First-principles data

According to RPBE, a P-on-Se substitution (P(Se)) in Mg3S2Se [P-3m1, trigonal] (on 1 of 4 sublattice sites) (remark: doubtful: the moment doesn't fit the electron count, so bands are partly filled on this k-mesh) has a theoretical widest gap near the Fermi level of 1.563 eV and a theoretical gap between filled and empty levels of 0.000 eV.
At the r2SCAN meta-GGA level, Sc2InGaN4 [Pmm2] shows a volume of 11.3 Å³/atom.
At the optB88-vdW level, Zr8CN7 [C2/m] shows a density of states within about 0.4 eV of the Fermi level of 0.305 states/eV per atom.
At the GGA-PBE level, a neutral Si vacancy (next to 2 Mo, 5 Si and 3 W) in W3MoSi8 [Pmmm] (24-atom cell) shows a mean outward shift of the defect site's first shell of neighbours of -0.022 Å and a largest shift of a host atom of 0.124 Å.
According to GGA-PBEsol, a Ti-on-Al substitution (Ti(Al)) (next to 1 As and 3 P) in Al3P2As [C222, orthorhombic] (on 1 of 12 sublattice sites) has a net spin moment of the cell of 1 μB and a largest spin moment on one atom of 0.712 μB.
At the PET-OMat-S+D3(BJ) (machine-learned potential) level, tetragonal PbTiO3 shows a highest zone-centre vibration of the computed cell of 805.2 cm⁻¹.
At the GGA-PBE level, ordered Ga0.5Al0.125In0.375Sb [P3m1, trigonal] shows a formation energy of -0.11 eV/atom.
At the PET-OMAD-S (machine-learned potential) level, the (10-10) surface plane of Na2MgSn intermetallic [P63/mmc, hexagonal] (film 8.7 angstroms in thickness) shows a surface energy of 0.70 J/m2.
At the PET-MAD-S 1.6 (machine-learned potential) level, ordered Ba0.5Sr0.5HfPt2Bi2 [R3m, rhombohedral] shows a formation energy of -0.85 eV/atom.
According to MACE-MPA-0 (machine-learned potential), a neutral Sn antisite on the Ge site (Sn(Ge)) in TiSnGe2O8 [Cmmm, orthorhombic] (24-atom simulation cell, with respect to the elemental phases) has a formation energy of 0.09 eV.
According to GGA-PBEsol, ordered Sn0.75Si0.25 [P1, triclinic] has a mean distance from Sn to its 4 nearest neighbours of 2.786 Å.
At the GGA-PBEsol level, an Al-on-Zn substitution (Al(Zn)) (next to 4 Se) in ordered Mg0.5Zn0.5S0.25Se0.75 [P3m1, trigonal] (dopant: Al, 12.5%) (remark: doubtful: the moment doesn't fit the electron count, so bands are partly filled on this k-mesh) shows a net spin moment of the cell of 0.557 μB and a largest spin moment on one atom of 0.035 μB.